Calculated properties

crystal, symmetry, system, functional, remark, formation energy E_f [eV]
rhombohedral MnB2TiO6, R-3, "neutral interstitial Li, 40-atom supercell, referenced to the pure elements", r2SCAN+rVV10, "doubtful: the run may have ended in a false, metastable or unconverged electronic or spin state", 0.2
cubic Y4Sb3Bi, Pm-3m, "neutral Y-site vacancy (next to 6 Sb), 32-atom supercell, referenced to the pure elements", SevenNet-l3i5+D3(BJ) (machine-learned potential), -, 4.1
monoclinic Ti6Zr2Si7Ge, Cm, "neutral Ti-site vacancy (site 4 of 5), 32-atom supercell, referenced to the pure elements", GGA-PBEsol, -, 3.5
trigonal PtZrHfSe6, P3m1, "neutral Pt on the Hf site, 36-atom supercell, referenced to the pure elements", r2SCAN+rVV10, -, 4.2
rhombohedral cadmium(II) sulfide, R3m, "neutral S-site vacancy (site 3 of 3), 24-atom supercell, S-rich conditions", MACE-MPA-0 (machine-learned potential), -, 2.7
CsKPdH4, I-4m2, "neutral H interstitial, 56-atom cell, from the pure elements", AM05, doubtful: it includes the strain energy of another functional's geometry, 0.8
MoPtNi2, I4/mmm, "neutral Ni vacancy, 32-atom cell, from the pure elements", SOGGA, -, 2.0
trigonal AlZr3CN, P-3m1, "neutral Zr-site vacancy (next to 3 C), 36-atom supercell, referenced to the pure elements", optB88-vdW, doubtful: it includes the strain energy of another functional's geometry, 5.3
tetragonal RhRuSr2Ge2, P-4m2, "neutral Rh on the Ge site, 24-atom supercell, referenced to the pure elements", GGA-PBEsol, -, 2.3
orthorhombic RuTaB, Pmma, "neutral Ta-site vacancy (11-fold site), 36-atom supercell, referenced to the pure elements", HSE, doubtful: it includes the strain energy of another functional's geometry, 3.5
CdZnGeO4, Cmcm, "neutral Zn-on-Cd antisite, 28-atom cell, from the pure elements", r2SCAN+D3(BJ), -, -0.1
triclinic Zn7CdS6Se2, P1, "neutral Zn-site vacancy (site 7 of 7), 32-atom supercell, referenced to the pure elements", GGA-PBEsol, -, 3.8
triclinic SnK2Se3, P-1, "neutral Se on the Sn site, 36-atom supercell, referenced to the pure elements", AM05, doubtful: it includes the strain energy of another functional's geometry, 2.0
Ba2SrPd9, C2/m, "neutral Pd interstitial, 36-atom cell, from the pure elements", HSE, doubtful: it includes the strain energy of another functional's geometry, 1.5
tetragonal silver tetrabromomercurate(II), I-42m, "neutral Br on the Hg site, 35-atom supercell, referenced to the pure elements", GGA-PBEsol, -, 1.7
tetragonal InIr2Zr, P4/mmm, "neutral Ir on the In site, 32-atom supercell, referenced to the pure elements", PET-MAD-S 1.6 (machine-learned potential), -, -0.2